Computed values

r²SCAN run on Sn (I4_1/amd), glide by [001] on the (110) slip plane (remark: not checked against measurements) finished: γus (normal relaxation only) = 295 mJ/m², u_max/u_slip on the γ-line, with relaxation only perpendicular to the slip plane = 0.5, peak restoring shear stress from the GSFE curve, normal-only relaxation = 2.89 GPa
ωB97X-D3(BJ) run on the gas-phase reaction Si(CH3)3(OCH3) + C6H5OH → Si(CH3)3(OC6H5) + CH3OH, second reactant: a molecular model of a phenolic hydroxyl; surface modeled: an oxidised carbon mask, or a resist finished: molar activation entropy from infinitely separated reactants along the singlet reaction path at 1 bar and 298 K = -194.0 J/(mol K), zero-point energy correction to the activation enthalpy from separated reactants (singlet pathway) = 2.7 kJ mol⁻¹
CCSD(T)//ωB97X-D3(BJ) run on gas-phase RuClBr2 fragmenting into RuClBr and atomic bromine (remark: not checked against measurements) finished: bond dissociation energy at 0 K = 1.91 eV
harmonic transition-state theory on rev-vdW-DF2 run on I transfer to the surface (TiI4* → TiI3* + I*) on the Si-terminated C54-TiSi2(111) slab with a preadsorbed Si adlayer of 8.8 atoms nm⁻², cell cross-section 1.36 nm^2 (remark: this method missed its lab check on clean surfaces' barriers; may be too fast, as any rise to the separated fragments isn't counted) finished: 200 °C forward rate constant, log10(k/s⁻¹) = 10.4, 300 °C forward rate constant, log10(k/s⁻¹) = 10.7, 400 °C forward rate constant, log10(k/s⁻¹) = 10.9, reactive sticking coefficient at 300 °C (log10) = 0.0
PBEsol + Landauer transport run on P substituting for Ni at the (101) twin boundary in MnP-type NiSi, 0.99 solute atoms per nm² (remark: the same calculation in r2SCAN missed its lab check on pure metals' clean boundaries; a lower structure may exist; may not be converged) finished: excess specific resistance relative to the clean boundary = -0.070 fΩ m², Sharvin-corrected specific resistance = 1.54 fΩ m², 1 − T̄ (T̄ = mean electron transmission probability) = 49.3 %, conductance per area from the Landauer formula = 0.3203 ×10¹⁵ S/m²
HSE run on wurtzite GaN (P6_3mc), interstitial H atom adjacent to an interstitial F atom, charge +1, spin 1/2, about C1 symmetry, nucleus: Ga with 4 N at 1.92 to 1.95 Å, 4.38 Å from the atom with the most spin (remark: a lower, rearranged state exists) finished: ⁶⁹Ga nuclear quadrupole coupling eQV_zz/h = 5.08 MHz, asymmetry parameter of the electric-field-gradient (EFG) tensor = 0.74, net unpaired spin inside the atomic Voronoi polyhedron = 0.003 electrons, integrated p spin density inside the atomic PAW sphere = 0.003 electrons, Nd↑ − Nd↓ in the atom's PAW sphere = 0.001 electrons
r2SCAN+rVV10 run on Gd dopant on the Al sublattice at the (21-30)-plane 180° domain wall in wurtzite AlN, IDB* domain wall, kink-to-kink distance 2½ cells, step carried by the kinks already present, charge state q = 0, planar defect density of 1 per 82 Å² of wall (remark: not checked against measurements) finished: barrier to the wall stepping through the defect in the more favourable direction = 0.791 eV, ΔE‡ of the domain-wall step through the defect, harder direction = 0.830 eV, largest overall uphill energy for the domain wall to get past the defect, easier of the two directions = 1.174 eV, overall activation energy for the domain wall to cross the defect, harder direction = 1.202 eV, ΔE‡ for motion of the undefected domain wall, same area of wall = 1.025 eV
ωB97M-V//ωB97X-D3(BJ) run on gas-phase adduct of CuI with N2H4 preceding protonolysis to Cu(NH2NH) and HI, calculated as a singlet (remark: not checked against measurements) finished: ΔH(298 K) relative to separated reactants = -144.1 kJ mol⁻¹
r2SCAN+rVV10 run on supported Rh_6 cluster on Ru(0001) with a quarter-monolayer (2×2) adlayer of hcp-site O, minimum-energy surface-parallel geometry (remark: the slab's magnetism may be an artefact) finished: shortest intracluster Rh–Rh distance = 2.48 Å, distance to the nearest surface O atom = 2.08 Å, Q_Bader of the cluster = 0.14 e, cluster net spin magnetic moment from Hirshfeld analysis = 1.2 Bohr magnetons, E_adh (vs. isolated cluster at its as-adsorbed geometry, positive if bound) = 14.98 eV
r2SCAN ΔSCF run on amorphous In-Ga-Zn oxide (In:Ga:Zn = 2:3:1), O atom (neighbours Ga at 1.83 Å (which has 4 O), Zn at 1.93 Å (4 O), Zn at 2.02 Å (4 O), Zn at 2.19 Å (5 O)), defect-free, quenched sample 2 (remark: not checked against measurements; a learned potential made the glass) finished: O 1s BE shift vs. mean O BE of the defect-free film = 0.65 eV
rev-vdW-DF2 run on adsorbed PH3 on Al/Co-terminated CoAl(110) (remark: this method missed its lab check) finished: E_ads (negative if bound) = -1.68 eV
harmonic transition-state theory on RPBE//rev-vdW-DF2 run on NH* dissociation into H* and N* on Ir(111) with 7.8 preadsorbed NH per nm², cell cross-section 1.03 nm^2 finished: 200 °C forward rate constant, log10(k/s⁻¹) = 4.6, 300 °C forward rate constant, log10(k/s⁻¹) = 6.2, 400 °C forward rate constant, log10(k/s⁻¹) = 7.3, log10 kb (s⁻¹ per site, unit coverages) at 300 °C = 4.9
GGA-PBEsol run on Cu (Fm-3m), Co on Cu's site at the 1/2⟨110⟩ 60° dislocation, Burgers vector 1/2⟨110⟩, line along ⟨110⟩, glide plane (111), one defect per 7.6 Å of line (remark: the same calculation in r2SCAN missed its lab check; only the best place tried, as it's hardly bound or is repelled) finished: defect–dislocation binding energy, positive for attraction = 0.02 eV
PBEsol on HSE06 geometries run on bixbyite In2O3 (Ia-3), Zn on In's site, charge +1, spin 1, on the In site with 6 O at a mean 2.19 Å, about C2 symmetry, nucleus: In with 6 O at 2.13 to 2.29 Å, 4.79 Å from the atom with the most spin, mean of 2 alike (remark: a lower, rearranged state exists; the sign means little, as η is near 1) finished: ¹¹⁵In nuclear quadrupole coupling constant = -93.9 MHz
r²SCAN run on Ta2N (P-31m), one F atom captured by the Ta monovacancy, F coordination: 3 Ta + 3 N (remark: rough, from a coarse k-mesh) finished: relaxation volume = -1.0 Å^3
r2SCAN+rVV10 run on freestanding (010)-oriented ZrO2 thin film 6 cation layers thick, cut from the ferroelectric orthorhombic Pca2_1 phase, peroxide-type oxygen adsorption on both sides, 1 O per side per 27 Å² cell, polar c-axis (remark: not checked against measurements; the k-mesh can miss a band edge) finished: average ionization potential of the two surfaces = 7.15 eV, electron affinity χ (two-surface average) = 3.40 eV, theoretical electronic band gap (counting any surface states) = 3.8 eV
r²SCAN run on O at the Σ13 (431)[-111] symmetric tilt grain boundary in bcc Mo, Mo-site substitution at the site of greatest compression, GB area per solute 1.01 nm² (remark: this method missed its lab check; the solute relaxes over 1 Å off that site) finished: ΔE_seg from a bulk Mo interstitial site (negative = attractive) = -1.67 eV
RPBE//rev-vdW-DF2 run on reaction Ti(N(CH3)2)3Cp(NH)* → Ti(N(CH3)2)2Cp(NH)* + N(CH3)2* on N/Ti-terminated TiN(100) (remark: the top lies below the separated reactants or products) finished: forward barrier Ea,fwd, referenced to the adsorbed reactant = -0.06 eV
PBEsol on r2SCAN geometries run on bare Si(100), with buckled dimers (p(2×2)), one impact of a neutral 5 eV Cl atom, incident along the normal, on a line that passes 1.79 Å from Si at the top and 0.84 Å from Si 1.4 Å below the top, slab at 0 K, at the moment of the greatest force on the projectile (remark: not checked against measurements; one trajectory, not a mean) finished: potential energy relative to the slab at rest and the projectile at infinity = -0.69 eV
harmonic transition-state theory on optB88-vdW//rev-vdW-DF2 run on CH2CHCHCHO* + O* → CH2CHCHCO* + OH* on Rh(111) (remark: the same calculation in rev-vdW-DF2 missed its lab check on barriers) finished: log10(kf/s⁻¹) at 200 °C, per site at unit coverages = -0.5, log10(kf/s⁻¹) at 300 °C, per site at unit coverages = 1.9, log10(kf/s⁻¹) at 400 °C, per site at unit coverages = 3.6, log10 kb (s⁻¹ per site, unit coverages) at 300 °C = 1.9
r2SCAN-D4//rev-vdW-DF2 run on sublimation 1/2 Zn2(S2CNEt2)4(s) → ZnC10H20N2S4(g), molecular crystal, SG P21/c, 2 f.u./primitive cell (remark: the same calculation in rev-vdW-DF2 missed its lab check on differences between like compounds) finished: energy of sublimation in the static-lattice approximation = 145.7 kJ mol⁻¹, heat of sublimation at 298 K = 142.0 kJ mol⁻¹
r2SCAN+rVV10 run on SiOCN glass (H atomic fraction 11%, model stoichiometry Si40O40N18C10H14), reaction Si-N + HCl → Si-Cl + H-N of one molecule with one Si-N bond, averaged over 3 representative bonds (remark: this method missed its lab check on reaction energies; the glass is a bond-switching model; many such bonds gave no path; at some sites the attacked bond doesn't fully break) finished: reaction energy relative to the gas-phase molecule and the pristine glass (negative = exothermic) = 0.93 eV
r2SCAN+rVV10 run on initially bare RuAl(110), after adsorbing 16.0 S per nm², 1.00 nm² cell (remark: a rebuilt layer, which a real surface needn't reach; r2SCAN+rVV10's magnetism here may be an artefact; this method missed its lab check on level shifts) finished: φ = 5.75 eV, work function change relative to the unmodified surface = 0.92 eV
one-shot HSE06 on r2SCAN+rVV10 orbitals and geometries run on a free-standing (101) film of 6 cation layers cut from tetragonal (P42/nmc) HfO2, indexed on a 3.6 × 3.6 × 5.2 Å cell, 1×2 cell, bare, doped with 1 Si for Hf per 89 Å² cell, dopants in the second cation layer (remark: not checked against measurements) finished: solution energy with α-cristobalite consumed and monoclinic HfO2 released = 0.598 eV per Si
transition-state theory on rev-vdW-DF2//r2SCAN+rVV10 run on bare c(4×4)β-reconstructed GaAs(001) surface, reaction PH2C(CH3)3(g) → PHC(CH3)3* + H* (dissociative adsorption) at the two atoms of one dimer (bare As and bare As), middle dimer in its block, cell area 1.28 nm² (remark: r2SCAN+rVV10 missed its lab check on barriers) finished: log10 k_ads→TS (k in s⁻¹) at 400 °C = -0.5, log10 k_ads→TS (k in s⁻¹) at 550 °C = 1.9, log10 k_ads→TS (k in s⁻¹) at 700 °C = 3.6
ωB97M-V//ωB97X-D3(BJ) run on gas-phase dissociative electron attachment e⁻ + GeMe2I → GeMeI⁻ + CH3 (remark: not checked against measurements) finished: thermochemical onset at 0 K = 0.45 eV
HSE run on MgO (Fm-3m), Ti on Mg's site, in its lowest form at each charge (remark: not checked against measurements) finished: (2+/+) CTL above the VBM = 3.07 eV, ∂(ε(+2/+1) − E_VBM)/∂P = -5 meV/GPa, pressure coefficient of the energy separation from the (+2/+1) level up to the CBM = 70 meV/GPa
ωB97M-V//ωB97X-D3(BJ) run on gas-phase dissociation CuCp(thf)⁺ → CuCp⁺ + THF, thf: tetrahydrofuran (remark: not checked against measurements; the double hybrid and the other functionals disagree) finished: dissociation energy (T = 0 K) = 2.09 eV
HSE run on polar orthorhombic (Pca21) HfO2 with Al on 6.25% of the cation sites and V on 6.25% of the cation sites, stress-free, one quasi-random Hf28Al2V2O64 cell, single domain, axis 1 the long one and 3 along the polarization as counted from fluorite (remark: not checked against measurements; the polar phase is strongly distorted; uncertain, as one strain is very soft) finished: d33 = -12.0 pm/V, d31 = -38.0 pm/V, d32 = 5.3 pm/V, d15 = -50.8 pm/V, d24 = 8.6 pm/V
scalar-relativistic ωB97M-V run on free pair of neutral germanium and xenon atoms, lowest-energy spin-unrestricted solution found (remark: unlike r2SCAN's) finished: number of excess majority-spin electrons at a distance of 0.35 Å = 2, number of excess majority-spin electrons at a distance of 0.4 Å = 2, number of excess majority-spin electrons at a distance of 0.6 Å = 2
r2SCAN+rVV10 run on amorphous HfO2 with 6.7 OH groups per square nanometer, reaction O-H* + HfCl4 → O-HfCl3* + HCl (first ligand exchange), periodic surface cell, 1.19 nm² (remark: one patch of a glass that a learned potential made) finished: ZPE(TS) − ZPE(adsorbed state) = -0.06 eV, ΔZPE of the transition state relative to the separated reactants = -0.02 eV, zero-point energy correction to the adsorption energy before reaction = 0.04 eV, ZPE correction to the reaction energy, separated reactants → separated products = -0.09 eV
detailed balance with unit sticking on RPBE//rev-vdW-DF2 run on Al(N(CH3)2)F2 fragment on the aluminum-terminated Al3Ta(110) surface (remark: the same calculation in rev-vdW-DF2 missed its lab check on binding energies) finished: log₁₀ of the desorption rate coefficient in s⁻¹ at 200 °C = 0.5, log₁₀ of the desorption rate coefficient in s⁻¹ at 300 °C = 3.5, log₁₀ of the desorption rate coefficient in s⁻¹ at 400 °C = 5.7